DFT results

formula	symmetry	system	theory	remark	result
NbAlC2	#156	-	PET-OMat-S (machine-learned potential)	doubtful	lowest ω_opt(Γ) (< 0 if imaginary) 122.1 1/cm
Mg5CdO6	#12	+1.5% (001) biaxial strain	DFT-PBEsol	-	electron band mass 0.31 m_0
EuNb2O6	#123	uniaxial [001] strain of -2%	DFT-PBEsol	-	maximum atom-resolved spin moment 6.411 μ_B; strain-induced change in total energy 6.705 meV per atom; uniaxial tensile stress (negative in compression) -7.983 GPa
GaAlNSb	#25	-	DFT-PBEsol	-	mean density of states in a window of roughly ±0.2 eV centred on E_F 0.304 states/eV per atom; average Fermi velocity 7.595 10⁵ m/s
ordered Sc0.75Al0.25N	#215	uniaxial [110] strain of +0.75%	GLLB-SC	-	calculated min. direct gap 4.625 eV
LaPbAlSnO6	#216	-	DFT-r2SCAN	-	cell volume per atom 12.1 Å³ per atom
gamma-MoC	-	-	PET-MAD-S 1.6 (machine-learned potential)	-	cell volume per atom 10.4 Å³ per atom
Li2PdC2	#164	-	PET-OMat-S (machine-learned potential)	-	cell volume per atom 13.2 Å³ per atom